Calculated properties

compound; space group; case; method; result
tetragonal Zr2Sn; I4/mcm; neutral vacancy on the zirconium sublattice (V_{Zr}), supercell of 24 atoms; PBEsol; electronic density of states near the Fermi level (within about 0.4 eV) 0.683 states/eV per atom
Y3Ni2Zn; P4/mmm; neutral Y vacancy (next to 8 Ni and 6 Y), 24-atom cell; r2SCAN; electronic density of states near the Fermi level (within about 0.4 eV) 0.680 states/eV per atom
orthorhombic CGeSi3; Imm2; -; HSE06; electronic density of states near the Fermi level (within about 0.4 eV) 0.039 states/eV per atom
orthorhombic Mn2Ni5Si; Pbam; iron replacing manganese (Fe_{Mn}), sublattice concentration 1/8; HSE06; "electronic density of states near the Fermi level (within about 0.4 eV) 0.209 states/eV per atom; spin polarisation near the Fermi level 7.87 %; net spin magnetic moment per cell 44.71 μ_B; maximum local spin moment 4.001 μ_B"
rock-salt InAs; Fm-3m; Sc substituting for In, 1 in 16; r2SCAN+SOC; electronic density of states near the Fermi level (within about 0.4 eV) 0.488 states/eV per atom
trigonal Ta8SbS15; P3m1; -; r2SCAN+D3(BJ); electronic density of states near the Fermi level (within about 0.4 eV) 0.571 states/eV per atom
tetragonal Ti4NbAl11; P4mm; -; r2SCAN; electronic density of states near the Fermi level (within about 0.4 eV) 0.400 states/eV per atom
rhombohedral CaNi4O8; R-3m; antimony replacing nickel (Sb_{Ni}) (site 2 of 2), sublattice concentration 1/8; LDA; "electronic density of states near the Fermi level (within about 0.4 eV) 0.552 states/eV per atom; spin polarisation near the Fermi level 38.37 %; net spin magnetic moment per cell 4.733 μ_B; maximum local spin moment 1.345 μ_B"